Computed values

HSE06 ΔSCF on r²SCAN+rVV10 geometries predicts that a surface Y atom (bonded to 5 O, and to Cl of the adsorbate; 1.5 Å below the adsorbate-free surface's top heavy atom) beside reacted SiMe3Cl (split into C3H9Si (on O) and Cl (on Y)) on fluorinated (111) surface of cubic bixbyite Y2O3 with 3.1 bridging F atoms per nm² (θ = 0.52 nm⁻²) (remark: its lab check passed, but had no case like this; other products may be lower; less sure for a transition metal in a compound) has a core-level Y 3d5/2 binding-energy shift (relative to the substrate's own line) of 0.19 eV.